First-principles data

[r2SCAN meta-GGA] Ca3AuAl3Si2 (P-62m): energy of formation = -0.61 eV per atom
[PET-OMAD-S (machine-learned potential)] InAl3N4 (Amm2), -1.5% biaxial strain in the (001) plane: mean lattice thermal conductivity at 300 K = 77.47 W/(m K), mean lattice thermal conductivity at 300 K with a single isotope of each element = 77.92 W/(m K)
[PET-OMat-S (machine-learned potential)] Ru5IrNi3 (P31m): shear modulus (Hill average) = 133.2 GPa, Young's modulus (Hill average) = 340.0 GPa, elastic constant C11 = 478.3 GPa, elastic constant C12 = 175.1 GPa, elastic constant C13 = 126.1 GPa, elastic constant C33 = 472.7 GPa
[DFT (PBEsol)] Al3As2Sb (Cmc21): volume = 24.8 Å³ per atom